r2SCAN predicts that tetragonal Nb$_{5}$W (P4/mmm) has a mean atomic volume of 17.6 A^3/atom.

PBEsol gives CsCl-type CoSi (-0.5% uniaxial strain along [111]) a magnetization M of 0.24 Bohr magnetons per atom.

PBEsol gives trigonal RbZnCrF$_{6}$ (P312) a mean atomic volume of 16.2 A^3/atom.

WC gives cubic MoMnFeGa (F-43m) a mean atomic volume of 12.2 A^3/atom.